When BaPdAs2 (Cmcm, orthorhombic) is calculated with DFT (r2SCAN), the colour CIELAB (L*) is 72, the colour CIELAB (a*) is 7, the colour CIELAB (b*) is 12 and the colour CIELAB (C*) is 14. We ran DFT (r2SCAN) on ScZr2P2 (P4/mbm, tetragonal) and found that its colour CIELAB (L*) is 74, its colour CIELAB (a*) is -3, its colour CIELAB (b*) is 5 and its colour CIELAB (C*) is 6. We ran DFT (r2SCAN) on SrNiPdGe2 (I-4m2) and found that its colour CIELAB (L*) is 68, its colour CIELAB (a*) is 3, its colour CIELAB (b*) is -8 and its colour CIELAB (C*) is 9. We ran DFT (r2SCAN) on Hf2PdAu6 (C2/m, monoclinic) and found that its colour CIELAB (L*) is 76, its colour CIELAB (a*) is 1, its colour CIELAB (b*) is 2 and its colour CIELAB (C*) is 2. When Sc4Si2N (I4/mmm, tetragonal) is calculated with DFT (r2SCAN), the colour CIELAB (L*) is 74, the colour CIELAB (a*) is 0.00, the colour CIELAB (b*) is 8 and the colour CIELAB (C*) is 8. We ran DFT (r2SCAN) on Nb2Zn (P42/mnm, tetragonal) and found that its colour CIELAB (L*) is 83, its colour CIELAB (a*) is 1, its colour CIELAB (b*) is 6 and its colour CIELAB (C*) is 6. We ran DFT (r2SCAN) on NaSrB12 (Fm-3m, cubic) and found that its colour CIELAB (L*) is 38, its colour CIELAB (a*) is -3, its colour CIELAB (b*) is -24 and its colour CIELAB (C*) is 25. We ran DFT (r2SCAN) on ScAl3Ge3 (R-3, rhombohedral) and found that its colour CIELAB (L*) is 75, its colour CIELAB (a*) is 0.00, its colour CIELAB (b*) is -2 and its colour CIELAB (C*) is 2.